Computed values

## monoclinic hafnium dioxide (No. 14), Ti-F pair (Ti_Hf–F_i), -2 charge state, S = 1/2, symmetry close to C1
HSE06 results
total spin-up minus spin-down population of the F atoms: 0.00 electrons
total spin-up minus spin-down population of the Hf atoms: 0.02 electrons
total spin-up minus spin-down population of the O atoms: 0.08 electrons
total spin-up minus spin-down population of the Ti atoms: 0.90 electrons

## wurtzite gallium(III) nitride, Mn-F pair (Mn_Ga–F_i), +1 charge state, spin-1, near-Cs symmetry
r2SCAN on HSE06 geometries results
remark: may be spin-contaminated
total spin-up minus spin-down population of the F atoms: 0.00 electrons
total spin-up minus spin-down population of the Ga atoms: 0.09 electrons
total spin-up minus spin-down population of the Mn atoms: 2.34 electrons
total spin-up minus spin-down population of the N atoms: -0.44 electrons

## tetragonal hafnium orthosilicate (HfSiO4) (No. 141), F-H pair (F_O–H_i), -1 charge state, S = 1/2, symmetry close to C1
DD-PBE0 on HSE06 geometries results
remark: this charge is never the stable one
total spin-up minus spin-down population of the F atoms: 0.03 electrons
total spin-up minus spin-down population of the H atoms: 0.08 electrons
total spin-up minus spin-down population of the Hf atoms: 0.65 electrons
total spin-up minus spin-down population of the O atoms: 0.20 electrons
total spin-up minus spin-down population of the Si atoms: 0.04 electrons

## Si2N2O (Cmc21), F on O's site next to P on Si's site, charge -1, spin 1/2, about C1 symmetry
PBEsol on HSE06 geometries results
remark: this charge is never the stable one
total spin-up minus spin-down population of the F atoms: 0.00 electrons
total spin-up minus spin-down population of the N atoms: 0.28 electrons
total spin-up minus spin-down population of the O atoms: 0.09 electrons
total spin-up minus spin-down population of the P atoms: 0.41 electrons
total spin-up minus spin-down population of the Si atoms: 0.22 electrons